LaAlO3 with an amorphous structure, reaction Al-O + NH3 → Al-NH2 + H-O of one molecule with one Al-O bond, one site chosen for a low-lying TS, bond length 1.78 Å, attacked Al neighbors: 4 O, leaving O neighbors: 2 Al + 2 La, angles to the bond: 99°, 109°, 136° by transition-state theory on r2SCAN+rVV10 (remark: not checked against measurements; a learned potential made the glass; other bonds change too; no tunnelling or back reaction) → common logarithm of the preexponential factor A in s⁻¹ (T = 25 °C, zero-point contribution included) 15.2, common logarithm of the preexponential factor A in s⁻¹ (T = 400 °C, zero-point contribution included) 14.0, common logarithm of the preexponential factor A in s⁻¹ (T = 900 °C, zero-point contribution included) 13.6